| Crystal | Space group | Case | Method | Remark | Result |
|---|---|---|---|---|---|
| Cu2AgAu | P2/m | on the lattice of Pd2AgAu | LDA | - | density of states within about 0.2 eV of the Fermi level 0.316 states/eV per atom; mean Fermi velocity 10.39 10⁵ m/s |
| Hf2Ta3VC6 | P3m1 | - | HSE06 | - | calculated band gap 0.00 eV |
| monoclinic Sr2Bi2O2Te3 | C2/m, No. 12 | - | r²SCAN+D4 | - | calculated smallest direct gap 1.488 eV |
| Cd6ZnTe7 | R3m | - | r2SCAN | - | hole mass (harmonic mean over directions) 0.227 m_e |
| rhombohedral ordered In0.25Al0.75As0.25Sb0.75 | R3m, No. 160 | - | r2SCAN | - | calculated smallest direct gap 1.098 eV |
| CuAg2C3N3SeS2 | Cm | - | r²SCAN+D4 | - | hole mass (harmonic mean over directions) 0.724 m_e |
| monoclinic Sn2Cu | C2/c, No. 15 | - | HSE12 | - | volume 22.1 Å³ per atom |
| MgHgTe2 | Pmn21 | - | PBEsol | - | transverse speed of sound in a polycrystal 1.425 km/s; elastic Debye temperature 151.4 K |
| tetragonal ordered Mg0.25Cd0.25Zn0.5S | I-42m, No. 121 | +1.5% [110] uniaxial strain, lateral dimensions fixed | r²SCAN+D3(BJ) | - | mean electronic relative permittivity 4.973; long-wavelength refractive index (mean over directions) 2.230 |
| monoclinic ordered Cs0.25Rb0.25K0.5I | P2/m, No. 10 | - | r²SCAN+rVV10 | - | calculated smallest direct gap 4.408 eV |
| trigonal ordered Sn0.8Si0.2S0.8Se1.2 | P3m1, No. 156 | - | rVV10 | - | lowest optical phonon at the zone centre (negative if imaginary) 13.83 cm⁻¹ |
| tetragonal Na2TlNbO4 | I-42m, No. 121 | - | r²SCAN+D3(BJ) | - | hole mass (harmonic mean over directions) 1.983 m_e |
| monoclinic Ca3NbVO8 | Cm, No. 8 | - | vdW-DF-C09 | - | energy of formation -3.12 eV per atom |
| orthorhombic CrPd2 | Fmmm, No. 69 | - | r2SCAN | - | density of states within about 0.4 eV of the Fermi level 0.792 states/eV per atom; highest zone-centre vibration of the computed cell 259.8 cm⁻¹; largest spin moment on one atom 3.243 μB |
| rhombohedral V3Fe5 | R32, No. 155 | with the lattice vectors of Mn3Fe5 | PBEsol | without LO-TO splitting | top optical phonon 357 cm⁻¹ |
| rhombohedral Rb3NbSeTe3 | R3m, No. 160 | (0001) in-plane biaxial strain of -1.2% | PBEsol | doubtful | mean electronic relative permittivity 5.302; long-wavelength refractive index (mean over directions) 2.303 |